Computed values

According to PBEsol, an Al3Ru2(110) slab (I4/mmm) (4.3-Å-thick slab) has a density of states within about 0.2 eV of the Fermi level of 1.041 states/eV per atom.
At the HSE06 level, the (101) surface of Ca3Ag2Zn (P4/mmm) (6.9 Å film) (remark: doubtful: it includes the strain energy of another functional's geometry) shows a surface energy of 0.7 J/m2.
According to PET-OMAD-S (machine-learned potential), a cubic WCaBa2O6(110) slab (8.9-Å-thick slab) has a surface energy of 1.0 J/m2.
According to r2SCAN, the (11-20) surface of Ti4SnC2Se (P-6m2) (8.0 Å film) has a work function of 3.9 eV.